When orthorhombic strontium hafnium zirconium oxide Sr$_2$HfZrO$_6$ (Pmm2, no. 25) is calculated with PBE (remark: doubtful), the hole mass (harmonic mean over directions) is 1.352 m_e.

When orthorhombic Ga$_3$P$_2$As (Imm2, no. 44) is calculated with r²SCAN+D3(BJ), the hole mass (harmonic mean over directions) is 0.227 m_e.

When Cd2SnGeO6 (R3) is calculated with PBE (remark: doubtful), the hole mass (harmonic mean over directions) is 2.556 m_e.

When cubic tin zirconium lead oxide Sn$_2$ZrPbO$_6$ (Fm$\bar{3}$m, no. 225) is calculated with r2SCAN, the hole mass (harmonic mean over directions) is 0.510 m_e.

When tetragonal calcium titanium tin oxide Ca$_3$Ti$_2$SnO$_9$ (P4/mmm, no. 123) is calculated with optB88-vdW (remark: doubtful), the hole mass (harmonic mean over directions) is 1.184 m_e.

When CdMg4O5 (I-4m2) (-2.4% biaxial strain in the (001) plane, other dimensions held) is calculated with PBEsol (remark: doubtful), the hole mass (harmonic mean over directions) is 1.471 m_e.

When monoclinic tantalum vanadium oxide TaVO$_5$ (Pm, no. 6) is calculated with r2SCAN, the hole mass (harmonic mean over directions) is 1.934 m_e.

When AgCu2Br3 (I-4m2) is calculated with PBEsol, the hole mass (harmonic mean over directions) is 0.317 m_e.

When rhombohedral ordered Cd$_{0.6}$Zn$_{0.4}$Se (R3m, no. 160) (+0.5% biaxial strain parallel to (11$\bar{2}$0)) is calculated with r2SCAN, the hole mass (harmonic mean over directions) is 0.296 m_e, the energy relative to the unstrained cell is 0.297 meV/atom and the mean in-plane stress, positive in tension is 0.461 GPa.

When cubic rubidium lutetium silver iodide Rb$_2$LuAgI$_6$ (Fm$\bar{3}$m, no. 225) (using the K$_2$LuAgI$_6$ cell parameters) is calculated with PBEsol, the hole mass (harmonic mean over directions) is 0.462 m_e.

We ran PBEsol+D3(BJ) on monoclinic Bi$_4$SSe$_3$I$_4$ (Pm, no. 6) (remark: doubtful) and found that its hole mass (harmonic mean over directions) is 0.706 m_e.

When cubic HScO$_2$ (Pa$\bar{3}$, no. 205) is calculated with PBE, the hole mass (harmonic mean over directions) is 0.953 m_e.

When Hf3Si3N8 (Imm2) is calculated with r2SCAN, the hole mass (harmonic mean over directions) is 0.667 m_e.

When β-Ge3N4 (P63/m) is calculated with LAK (remark: doubtful), the hole mass (harmonic mean over directions) is 5.715 m_e.

We ran PBEsol on tetragonal ordered In$_{0.2}$Ga$_{0.8}$P (I$\bar{4}$, no. 82) and found that its hole mass (harmonic mean over directions) is 0.194 m_e, its shear modulus (Hill average) is 47.94 GPa, its Young's modulus (Hill average) is 120.0 GPa, its elastic constant C11 is 134.5 GPa and its elastic constant C12 is 47.96 GPa.

When cubic Al$_3$BN$_4$ (P$\bar{4}$3m, no. 215) ((001) biaxial strain, ε$_∥$ = +3.6%, ε$_⊥$ = 0) is calculated with r2SCAN, the hole mass (harmonic mean over directions) is 0.757 m_e, the energy relative to the unstrained cell is 37.48 meV/atom and the mean in-plane stress, positive in tension is 16.97 GPa.

When tetragonal strontium calcium titanium oxide Sr$_2$CaTi$_2$O$_7$ (I4mm, no. 107) (+0.75% biaxial strain parallel to (100)) is calculated with PBE, the hole mass (harmonic mean over directions) is 1.380 m_e, the energy relative to the unstrained cell is 1.169 meV/atom and the mean in-plane stress, positive in tension is 2.163 GPa.

We ran PBEsol on Na2TaNbO6 (C2) and found that its hole mass (harmonic mean over directions) is 2.386 m_e.

We ran PBE+D3(BJ) on ZrTiI8 (P2) and found that its hole mass (harmonic mean over directions) is 0.562 m_e.

When rhombohedral ordered Mg$_{0.75}$Zn$_{0.25}$O (R$\bar{3}$m, no. 166) (P = 6 GPa) is calculated with PBE, the hole mass (harmonic mean over directions) is 1.151 m_e.

We ran LDA on monoclinic CdMg$_2$ZnS$_3$Se (Cm, no. 8) (+2.4% biaxial strain parallel to (001)) and found that its hole mass (harmonic mean over directions) is 0.402 m_e, its energy relative to the unstrained cell is 4.577 meV/atom and its mean in-plane stress, positive in tension is 1.323 GPa.

We ran PBEsol on M'-YTaO$_4$ (+2.4% biaxial strain parallel to (001)) and found that its hole mass (harmonic mean over directions) is 2.071 m_e, its energy relative to the unstrained cell is 10.57 meV/atom and its mean in-plane stress, positive in tension is 5.741 GPa.

We ran PBEsol on orthorhombic aluminum niobium oxide AlNbO$_4$ (Imm2, no. 44) (remark: doubtful) and found that its hole mass (harmonic mean over directions) is 1.579 m_e.

When diopside (CaMgSi$_2$O$_6$) ((001) biaxial strain, ε$_∥$ = +2%, ε$_⊥$ = 0) is calculated with PBEsol, the hole mass (harmonic mean over directions) is 1.937 m_e, the energy relative to the unstrained cell is 6.015 meV/atom and the mean in-plane stress, positive in tension is 4.568 GPa.